Computed values

| formula | symmetry | method | result |
|---|---|---|---|
| LiScIrSb | F4̄3m | GGA-PBEsol | C44 96.29 GPa; Poisson's ratio (Hill) 0.279; longitudinal wave velocity of the polycrystalline aggregate 4.882 km s⁻¹; speed of sound (shear waves, polycrystal) 2.703 km s⁻¹; Debye temperature (elastic) 354.4 K |
| CaLaAgCu | F4̄3m | GGA-PBEsol | C44 25.75 GPa; Poisson's ratio (Hill) 0.314; longitudinal wave velocity of the polycrystalline aggregate 3.705 km s⁻¹; speed of sound (shear waves, polycrystal) 1.931 km s⁻¹; Debye temperature (elastic) 223.6 K |
| Tl₂MgSiS₄ | I4̄2m | PET-OMAD-S (machine-learned potential) | C44 6.92 GPa; Poisson's ratio (Hill) 0.345 |
| Ga3Al4Sb7 | I-4m2 | PET-MAD-S 1.6+D3(BJ) (machine-learned potential) | C44 35.90 GPa; Poisson's ratio (Hill) 0.278; empirically estimated Vickers hardness 4.097 GPa; longitudinal wave velocity of the polycrystalline aggregate 4.280 km s⁻¹; speed of sound (shear waves, polycrystal) 2.374 km s⁻¹; Debye temperature (elastic) 256.8 K |
| CsSnSbBr₆ | P312 | MACE-MPA-0 (machine-learned potential) | C44 2.62 GPa; Poisson's ratio (Hill) 0.357; longitudinal wave velocity of the polycrystalline aggregate 1.885 km s⁻¹; speed of sound (shear waves, polycrystal) 0.888 km s⁻¹; Debye temperature (elastic) 82.70 K |
| RuPdAs | F4̄3m | GGA-PBEsol | C44 60.01 GPa; Poisson's ratio (Hill) 0.332; longitudinal wave velocity of the polycrystalline aggregate 5.491 km s⁻¹; speed of sound (shear waves, polycrystal) 2.752 km s⁻¹; Debye temperature (elastic) 368.3 K |
| BaCa2Sb2 | P-3m1 | PET-MAD-S 1.6+D3(BJ) (machine-learned potential) | C44 26.40 GPa; Poisson's ratio (Hill) 0.246; longitudinal wave velocity of the polycrystalline aggregate 3.804 km s⁻¹; speed of sound (shear waves, polycrystal) 2.208 km s⁻¹; Debye temperature (elastic) 216.5 K |
| La₃Sb₂Se | P3̄m1 | PET-OMat-S (machine-learned potential) | C44 44.50 GPa; Poisson's ratio (Hill) 0.280; longitudinal wave velocity of the polycrystalline aggregate 3.882 km s⁻¹; speed of sound (shear waves, polycrystal) 2.147 km s⁻¹; Debye temperature (elastic) 222.4 K |
| SnPbGe₂ | P3m1 | PET-OMat-S (machine-learned potential) | C44 19.99 GPa; Poisson's ratio (Hill) 0.265; longitudinal wave velocity of the polycrystalline aggregate 3.382 km s⁻¹; speed of sound (shear waves, polycrystal) 1.912 km s⁻¹; Debye temperature (elastic) 200.0 K |
| YScSe2 | R-3m | PET-MAD-S 1.6 (machine-learned potential) | C44 63.34 GPa; Poisson's ratio (Hill) 0.295; longitudinal wave velocity of the polycrystalline aggregate 4.837 km s⁻¹; speed of sound (shear waves, polycrystal) 2.609 km s⁻¹; Debye temperature (elastic) 309.3 K |
| HgZnSe2 | I-42d | GGA-PBEsol | C44 28.89 GPa; Poisson's ratio (Hill) 0.341; longitudinal wave velocity of the polycrystalline aggregate 3.499 km s⁻¹; speed of sound (shear waves, polycrystal) 1.718 km s⁻¹; Debye temperature (elastic) 195.6 K |
| La₂PSb | P4/mmm | PET-OMat-S (machine-learned potential) | C44 21.79 GPa; Poisson's ratio (Hill) 0.272; longitudinal wave velocity of the polycrystalline aggregate 4.312 km s⁻¹; speed of sound (shear waves, polycrystal) 2.412 km s⁻¹; Debye temperature (elastic) 253.0 K |
| MnSn₄ | Im3̄m | r²SCAN | C44 26.17 GPa; maximum site-projected spin moment 3.753 μ_B; Poisson's ratio (Hill) 0.286; longitudinal wave velocity of the polycrystalline aggregate 3.627 km s⁻¹; speed of sound (shear waves, polycrystal) 1.986 km s⁻¹; Debye temperature (elastic) 222.8 K |
| Co₂PtNiAl₂ | P4mm | PET-OMat-S (machine-learned potential) | C44 131.1 GPa; Poisson's ratio (Hill) 0.302; longitudinal wave velocity of the polycrystalline aggregate 5.444 km s⁻¹; speed of sound (shear waves, polycrystal) 2.901 km s⁻¹; Debye temperature (elastic) 418.5 K |
| CsNa2Sb | Fm-3m | GGA-PBEsol | C44 7.40 GPa; Poisson's ratio (Hill) 0.283; longitudinal wave velocity of the polycrystalline aggregate 2.872 km s⁻¹; speed of sound (shear waves, polycrystal) 1.580 km s⁻¹; Debye temperature (elastic) 165.4 K |
| Sc₆InAlN₈ | R3m | PET-OMat-S+D3(BJ) (machine-learned potential) | C44 123.5 GPa; Poisson's ratio (Hill) 0.221; longitudinal wave velocity of the polycrystalline aggregate 8.826 km s⁻¹; speed of sound (shear waves, polycrystal) 5.280 km s⁻¹; Debye temperature (elastic) 781.2 K |